{"compound": "low quartz (SiO2)", "system": "O–H complex (O_{i}–H_{i}), charge 0, spin 1/2, about C1 symmetry, nucleus: Si with 4 O at 1.60 to 1.61 Å, 2.9 Å from the atom with the most spin", "method": "HSE", "remark": "the isotropic part lacks core polarization", "²⁹Si isotropic hyperfine coupling constant [MHz]": 2.11, "axial component b of the ²⁹Si hyperfine tensor (A∥ = a + 2b) [MHz]": -0.55}
{"compound": "interstitial H near the interface of SiO2 on the polar faces of GaN", "system": "depth 4.8 Å in GaN from interface 2 (N-polar (000-1) GaN/SiO2), q = +1: bonded to 1 N, q = -1: bonded to 3 Ga", "method": "TASK", "remark": "one site in one model; one charge is only metastable; the same calculation in HSE06 missed its lab check", "defect transition level (+1/0) above E_V of GaN [eV]": 3.53}
{"compound": "fluorinated monoclinic HfO2(-111), with 18.3 F per nm²", "system": "surface Hf atom (bonded to 4 O and 4 F; 2.4 Å below the adsorbate-free surface's top heavy atom; one of 3 alike) beside intact adsorbed SiMe3(NMe2), coverage 0.76 per nm²", "method": "HSE06 ΔSCF on r²SCAN+rVV10 geometries", "remark": "its lab check passed, but had no case like this; the surface is metastable, as it has a lower form; a bond of the surface opens; less sure for a transition metal in a compound", "hafnium 4f7/2 core-electron binding energy shift (ΔCEBE) from the same level in the substrate [eV]": 0.91}
{"compound": "clean (0001) surface of ruthenium", "system": "band of the N-N stretch of NH2 bonded to N and Ru (mixed with the skeletal bend at Ru bonded to N and 9 Ru; one mode per cell) at the reacting site after the step N2H4 → NHNH2* + H* (N2H4 dissociates at a bond to H), 1.0 nm² surface cell", "method": "r²SCAN+rVV10", "remark": "such values missed their lab check in r2SCAN+rVV10; the product may have lower forms", "harmonic vibrational wavenumber ν̃ [1/cm]": 916, "harmonic vibrational frequency upon H-to-D isotopic substitution [1/cm]": 903}
{"compound": "4H-SiC", "space_group": "P63mc", "system": "Al interstitial defect (Al_{i})", "method": "DD-RSH-CAM", "remark": "this charge state isn't settled", "d_NN(Al–C) at q = +3 [Å]": 1.88, "d_NN(Al–C) at q = +2 [Å]": 1.88, "d_NN(Al–C) at q = +1 [Å]": 1.84}
{"compound": "gaseous SnMeF3⁻", "system": "doublet, anion of: trifluoro(methyl)tin", "method": "ωB97X-D3(BJ)", "E_ZPE [eV]": 1.093, "lowest normal-mode frequency (harmonic) [1/cm]": 60, "highest vibrational frequency in the harmonic approximation [1/cm]": 3166}
{"compound": "In-Ga-Zn oxide (amorphous, 2:1:1 metal atomic ratio)", "system": "In atom (bonded to 5 O; to 6 O without the defect; 2.55 Å from the defect) at an O vacancy (charge 0; the missing O was bonded to 3 In and 1 Zn; nearest metals Zn at 1.7 Å, In at 2.1 Å, In at 2.1 Å, In at 2.6 Å and In at 3.5 Å)", "method": "HSE06 on r²SCAN geometries", "remark": "such values missed their lab check, which had only other elements; a learned potential made the glass", "¹¹⁵In quadrupolar coupling constant C_Q [MHz]": 277}
{"compound": "O-covered Ir(111) (0.25 ML, fcc sites, 2×2)", "system": "Si atom (in C6H14NSi; bonded to N, and to O and 2 Ir of the surface) of reacted SiH3(NiPr2) (split into C6H14NSi (on Ir and O), 2 × H (on Ir) and OH (with O from the slab, with no bond to the surface)), at a coverage of 0.98/nm²", "method": "r²SCAN ΔSCF on r²SCAN+rVV10 geometries", "remark": "its lab check passed, but had no case like this; other products may be lower", "Fermi-referenced Si 2p3/2 XPS binding energy calibrated to a single measured peak [eV]": 100.53}
{"compound": "interstitial H at the coincidence interface of RuAl(110) with N-terminated TiN(111)", "system": "A = 1.64 nm² per solute, coincidence lattice of 13:21 surface meshes, azimuthal rotation 11.3°, TiN strained by 1.7% and -1.2%", "method": "RPBE", "remark": "not checked against measurements; an idealized interface, with no sites tried inside the TiN", "minimum segregation energy over all sites, referenced to an interstitial site in bulk RuAl (negative = attractive) [eV]": -0.24}
{"compound": "gas-phase dissociation GaBr3(NCMe)⁻ (in loosely held pieces) → GaBr2(NCMe)⁻ (as loosely held pieces) + Br", "system": "NCMe: acetonitrile", "method": "ωB97M-V//ωB97X-D3(BJ)", "remark": "not checked against measurements", "0 K dissociation energy [eV]": 2.24}
{"compound": "the aqueous cleavage of the Si-N bond of Si(NH2)3-N(SiH3)2 (a cluster model of silicon nitride) by NH3", "system": "3 further explicit waters, etchant at 1 mol/L, associative path", "method": "ωB97M-V/C-PCM//B3LYP-D4", "remark": "this method missed its lab check; ωB97M-V's Si-N barriers are far below those from measured etch rates", "effective activation Gibbs energy at 25 °C (maximum rise above the lowest preceding minimum, reactants included) [kJ/mol]": 131.3, "per-bond log10 TST rate (rate in s⁻¹) for 1 M etchant at T = 25 °C": -10.2}
{"compound": "InGaZnO4", "space_group": "P2/m", "system": "Tc on Ga's site, with its cations ordered, in its lowest form at each charge", "method": "DD-r²SCAN", "remark": "not checked against measurements", "trap level E_t − E_v (+/0) [eV]": 3.13, "∂(ε(+1/0) − E_VBM)/∂P [meV/GPa]": -1, "pressure coefficient of E_C − ε(+1/0) [meV/GPa]": 24}
{"compound": "Ni substituting for Al at the coincidence interface of NiAl(110) with Ta-terminated WC-type TaN(0001)", "system": "one antisite atom per 1.51 nm², matched at 13:20 surface cells, rotated by 16.1°, TaN strained by 1.5% and -0.6%", "method": "r²SCAN", "remark": "this method missed its lab check; an idealized interface, with no sites tried inside the TaN; the host has moments that may be an artifact; the conductor would break within itself first", "work-of-separation change per antisite atom, Rice–Wang, TaN fracture surface (embrittling if negative) [eV]": 2.02, "change in work of separation normalised per unit area, antisite on the TaN fracture surface [J/m²]": 0.21}
{"compound": "AuLi2Ge", "space_group": "F-43m", "system": "geometry optimized at the r²SCAN level", "method": "r²SCAN + Boltzmann transport with a constant relaxation time", "remark": "this method missed its lab check on Hall coefficients for a constant mean free path", "ordinary Hall coefficient for ω_cτ ≪ 1 at 295 K (R_H < 0 for electrons) [×10⁻¹⁰ m³/C]": 1.90}
{"compound": "polar orthorhombic (Pca21) HfO2 with Ti on 6.25% of the cation sites", "system": "(001) film at -2% biaxial strain, one quasi-random Hf30Ti2O64 cell, uniform polarization reversal with the polar and spacer layers swapping roles", "method": "HSE06 on r²SCAN+rVV10 geometries", "theoretical energy band gap (at the transition state) [eV]": 4.81}
{"compound": "amorphous In-Ga-Zn oxide (In:Ga:Zn = 1:3:2)", "system": "O atom (bonded to 2 In and 1 Zn; 2.97 Å from the defect) at an O vacancy (charge 0; the missing O was bonded to 2 Ga and 1 Zn; nearest metals Ga at 1.5 Å, Ga at 1.8 Å, Zn at 2.7 Å, Ga at 3.4 Å and Zn at 3.5 Å)", "method": "HSE06 on r²SCAN geometries", "remark": "such values missed their lab check; a learned potential made the glass", "¹⁷O quadrupolar coupling constant C_Q [MHz]": 4.57}
{"compound": "Mo impurity at the Σ9 (221)[1-10] symmetric tilt grain boundary in face-centered cubic Cu", "system": "area per solute atom of 0.77 nm²", "method": "RPBE", "remark": "the same calculation in r2SCAN missed its lab check", "E_seg at the most favorable segregation site, relative to a substitutional site in bulk Cu (negative if bound) [eV]": -0.08}
{"compound": "gaseous GeF2(NH2)", "system": "name: amidodifluorogermanium", "method": "ωB97M-V//ωB97X-D3(BJ)", "Ge 4s contribution to the orbital occupied by the extra electron at the optimized anion geometry [%]": 30, "Ge 4p contribution to the orbital occupied by the extra electron at the optimized anion geometry [%]": 30, "N 2p contribution to the orbital occupied by the extra electron at the optimized anion geometry [%]": 18, "F 2p contribution to the orbital occupied by the extra electron at the optimized anion geometry [%]": 15, "RMS radius of the excess-electron orbital in the relaxed anion [Å]": 1.8}
{"compound": "gaseous RuH2(cymene)", "system": "cymene: p-cymene", "method": "ωB97X-D3(BJ)", "net dipole moment [D]": 3.39}
{"compound": "a 5-layer stack of BN in Ab Ba Ac Ba Ab stacking", "system": "sites lettered from the bottom, anions in capitals", "method": "HSE06 on r²SCAN+rVV10 geometries", "remark": "not checked against measurements", "conduction band edge at M with respect to the vacuum level above the slab [eV]": -0.983, "layer 1 character of the conduction-band minimum (bottom layer = 1) [%]": 6, "layer 2 character of the conduction-band minimum (bottom layer = 1) [%]": 21, "layer 3 character of the conduction-band minimum (bottom layer = 1) [%]": 44, "layer 4 character of the conduction-band minimum (bottom layer = 1) [%]": 21, "layer 5 character of the conduction-band minimum (bottom layer = 1) [%]": 6}
{"compound": "an isolated pair of neutral H and In atoms", "system": "lowest electronic state found, classical scattering by the repulsive part of the potential, by centre-of-mass energy", "method": "scalar-relativistic LDA", "remark": "not checked against measurements", "diffusion cross section at 100 eV [Å²]": 1.11, "diffusion cross section at 300 eV [Å²]": 0.531, "diffusion cross section at 1000 eV [Å²]": 0.196, "diffusion cross section at 3000 eV [Å²]": 0.0627}
{"compound": "gas-phase reaction SiCl(CH3)3 + Si(NH2)4 → Si(CH3)3(NHSi(NH2)3) + HCl", "system": "second reactant: a molecular model of an amino group; surface modeled: silicon nitride", "method": "ωB97M-V//ωB97X-D3(BJ)", "κ_Eckart (highest TS, 100 °C)": 1, "κ_Eckart (highest TS, 200 °C)": 1, "κ_Eckart (highest TS, 300 °C)": 1, "κ_Eckart (highest TS, 400 °C)": 1}
{"compound": "clean hexagonal La2O3(0001)", "system": "surface O atom (bonded to 4 La; 1.0 Å below the adsorbate-free surface's top heavy atom) beside the adsorbed product of the step SiMe3(NMe2) → SiMe3* + NMe2*, at a coverage of 0.83/nm²", "method": "r²SCAN+rVV10", "remark": "the product may have lower forms", "smallest bond length d(O–La) [Å]": 2.33, "d_max(O–La) [Å]": 2.48}
{"compound": "SiH2I2/HfSi(210) (Si termination, lattice parameters b < c < a)", "method": "RPBE//rev-vdW-DF2", "remark": "the same calculation in rev-vdW-DF2 missed its lab check; some starts fell apart, so it may be short-lived", "adsorption energy E_ads (negative = bound) [eV]": -0.93, "formation energy E_f with respect to gaseous HI, SiH4 and H2 [eV]": -2.15}